DFT results

compound	space group	measured	method	energy of formation [eV per atom]
Nb2N	Pnnm	Nb2N (hexagonal, P63/mmc): formation enthalpy -255.8 kJ/mol	r²SCAN	-1.02